Formula	Space group	Case	Method	Result
PdTaNbS₆	Cm, No. 8	+2.25% strain applied along the [010] axis	PBE+D3(BJ)	density of electronic states g(E) within roughly 0.2 eV on either side of the Fermi level 0.133 states/eV per atom; strain-induced change in total energy 4.591 meV atom⁻¹; tension-positive uniaxial stress 3.685 GPa
TiWNi2	P4/mmm	-	DFT (PBE)	density of electronic states g(E) within roughly 0.2 eV on either side of the Fermi level 0.966 states/eV per atom; average Fermi velocity 2.906 10⁵ m/s; maximum site-projected spin moment 0.000 μ_B; spin polarization P close to the Fermi level 0.98 %